CoCu$_3$Al$_5$ (No. 5), lead at the aluminum position (Pb$_\text{Al}$) (next to 4 Cu), substitution level 1/20
functional: PBEsol
remark: doubtful
net spin magnetic moment per cell: 3.73 Bohr magnetons

SeO2 (Pmc21), Al substituting for Se (site 2 of 2), 1 in 8
functional: PBEsol+D3
net spin magnetic moment per cell: 1 Bohr magnetons
largest atomic spin magnetic moment: 0.739 Bohr magnetons